Compound  Symmetry  Case  Method  Result  measured
cesium calcium chloride (CsCaCl$_3$)  P6$_3$/mmc, No. 194  -  HSE  calculated minimum direct band gap 6.43 eV  -
manganese fluoride (MnF$_2$)  Pa$\bar{3}$, No. 205  -  HSE  lowering of the HSE06 energy gap when all spins are set parallel 0.52 eV; HSE06 electronic gap with all magnetic moments aligned parallel 4.14 eV  -
barium rhodium antimonide (BaRh$_2$Sb$_2$)  P4/nmm, No. 129  no spin  r²SCAN  calculated density 8.39 g/cm3; energy of cohesion 4.38 eV/atom; N(E$_F$) 0.65 per eV per atom  -
Mn4Mo3O13  R3  -  r2SCAN+U  calculated density 2.05 g/cm3; energy relative to competing phases 146 meV/atom  -
CsCuNpSe$_2$S  Cmcm, No. 63  -  r²SCAN  V/N 28.3 Å3/atom  -
3R-CuAlO$_2$  -  -  HSE  calculated minimum direct band gap 3.98 eV  -
ErNiSn intermetallic  P$\bar{6}$2m, No. 189  -  GGA-PBE  E$_{form}$ -0.67 eV/atom  -
cesium magnesium fluoride (Cs$_2$MgF$_4$)  I4/mmm, No. 139  -  r2SCAN0  calculated energy band gap 9.80 eV  -
cesium thallium yttrium telluride (CsTlY$_2$Te$_4$)  P6$_3$/mmc, No. 194  -  r2SCAN+rVV10  total magnetic moment per atom 0.00 μB per atom  -
GdPd$_5$PtBi intermetallic  P4/mmm, No. 123  -  r²SCAN  elastic shear modulus 51 GPa; modulus of elasticity in tension 137 GPa  -
lead oxide (Pb$_2$O$_3$)  Pmn2$_1$, No. 31  -  r2SCAN+rVV10  elastic shear modulus 24 GPa; modulus of elasticity in tension 59 GPa  -
AuPO$_4$  C2/c, No. 15  -  r²SCAN  V/N 14.2 Å3/atom  -
lead magnesium tungsten oxide (Pb$_2$MgWO$_6$)  R3, No. 146  -  r²SCAN  E$_{form}$ -2.10 eV/atom  -
Mg$_2$GeSiO$_6$  R3, No. 146  -  HSE  calculated energy band gap 6.75 eV  -
sodium lanthanum oxide (NaLaO$_2$)  I4$_1$/amd, No. 141  -  r²SCAN  r2SCAN-calculated ε$_{inf}$ 3.65  -
Be$_2$AsI  Pmmn, No. 59  -  r2SCAN+rVV10  calculated energy band gap 1.44 eV  -
sodium nickel germanide (NaNiGe)  I$\bar{4}$2m, No. 121  -  r²SCAN  calculated density 4.98 g/cm3; energy relative to competing phases 103 meV/atom; energy of cohesion 3.34 eV/atom; N(E$_F$) 0.47 per eV per atom  -
gadolinium iron fluoride (GdFeF$_6$)  Fm$\bar{3}$m, No. 225  -  GGA-PBE  calculated minimum direct band gap 2.84 eV  -
chalcopyrite AgAlTe$_2$  -  -  HSE  calculated energy band gap 2.09 eV  band gap 2.27 eV
sodium calcium arsenide (Na$_2$CaAs)  P4/nmm, No. 129  -  r2SCAN+rVV10  total magnetic moment per atom 0.00 μB per atom  -
potassium actinium telluride (KAcTe$_2$)  R$\bar{3}$m, No. 166  -  r2SCAN+rVV10  total magnetic moment per atom 0.00 μB per atom  -
TlFe$_2$OCl$_5$  P4/mbm, No. 127  -  r2SCAN+U+rVV10  V/N 22.3 Å3/atom  -
Li2MnSe2  Ibam  -  r2SCAN+rVV10  calculated density 3.52 g/cm3; energy relative to competing phases 39 meV/atom; energy of cohesion 3.61 eV/atom  -
Li$_2$Mg$_3$Sn$_2$ intermetallic  Ibam, No. 72  -  r²SCAN  total magnetic moment per atom 0.00 μB per atom  -